Computed values

* CGa₈ in P2₁/c: r2SCAN ρ 5.57 g/cm³, energy above the convex hull of competing phases 51 meV atom⁻¹, E_coh per atom 3.32 eV atom⁻¹, total DOS at the Fermi energy 0.24 per eV per atom